Calculated properties

amorphous ternary oxide containing gallium and zinc in a mole ratio of 1 to 2, 84 O atoms, non-defective cell, melt-quench realization 7
functional: LAK on r2SCAN geometries
remark: such values missed their lab check; a learned potential made the glass
mean absolute C_Q(¹⁷O) (all sites): 3.63 MHz
mean absolute ¹⁷O C_Q of the 48 OM3 sites (M = metal): 4.31 MHz
mean absolute ¹⁷O C_Q of the 36 OM4 sites (M = metal): 2.71 MHz

non-crystalline In–Ga–Zn oxide with [In]:[Ga]:[Zn] = 2:1:3, 90 O atoms, non-defective cell, melt-quench realization 6
functional: LAK on r2SCAN geometries
remark: such values missed their lab check; a learned potential made the glass
mean absolute C_Q(¹⁷O) (all sites): 2.89 MHz
mean absolute ¹⁷O C_Q of the 22 OM3 sites (M = metal): 4.33 MHz
mean absolute ¹⁷O C_Q of the 65 OM4 sites (M = metal): 2.45 MHz
mean absolute ¹⁷O C_Q of the 3 OM5 sites (M = metal): 1.78 MHz